Nb3CN2 (C2/m) was studied in PET-OMAD-S (machine-learned potential) (remark: without LO-TO splitting), where its ω_max(Γ) equals 654 1/cm.
Within rSCAN, Ni4GeSi3 (Pmc21) (remark: doubtful: it includes the strain energy of another functional's geometry) is found to have an E_f of -0.41 eV/atom.
ReMoO6 (P4/nmm) (-1.5% biaxial strain in the (001) plane) was studied in MACE-MPA-0 (machine-learned potential), where its volume per atom equals 13.9 A^3/atom.
Zn2CdMgO4 (P3m1) was studied in PBE, where its E_f equals -1.60 eV/atom.
Within PBEsol, Li5Cl4Br (I4/mmm) is found to have a softest optical mode frequency at q = 0 (negative if unstable) of 64.12 1/cm and a relative permittivity ε_r (electronic contribution, averaged over directions) of 3.163.
Within WC, a two-dimensional (2D) nanosheet of HfSTe (isotropic in-plane strain of +0.75%) is found to have a theoretical VBM–CBM gap of 0.21 eV.
Within PET-OMAD-S (machine-learned potential), Zn2Sc (I4/mmm) is found to have a softest optical mode frequency at q = 0 (negative if unstable) of 155.1 1/cm.
CoPtSi2 (Pmc21) was studied in r2SCAN, where its electronic DOS in a window of about ±0.2 eV centered on the Fermi energy equals 0.206 states/eV per atom.